{"formula": "Ge-doped InAlP2 (P-4m2, 1.4×10²¹ cm⁻³, 12.5% of Al sites substituted)", "case": "ordered alloy, periodic array of neutral dopants, at the undoped r2SCAN lattice, site symmetry -42m", "xc": "r2SCAN", "remark": "not checked against measurements", "mean bond distance between the germanium atom and its first neighbours [Å]": 2.459, "deviation of the germanium position from the ideal site [Å]": 0.00, "supercell magnetic moment per dopant atom [μB]": 0.91, "mean radius R1 of the replaced atom's first coordination shell in the dopant-free host [Å]": 2.389}
{"formula": "germanium-doped anatase TiO2 (I41/amd), 3.12% Ti-site substitution, 9.1×10²⁰ cm⁻³", "case": "periodic array of neutral dopants, at the undoped r2SCAN lattice, site symmetry -42m", "xc": "r2SCAN", "remark": "not checked against measurements", "mean bond distance between the germanium atom and its first neighbours [Å]": 1.895, "smallest interatomic separation between Ge and its nearest neighbors (NN) [Å]": 1.894, "d_max(Ge–NN) [Å]": 1.895, "deviation of the germanium position from the ideal site [Å]": 0.00, "mean radius R1 of the replaced atom's first coordination shell in the dopant-free host [Å]": 1.951}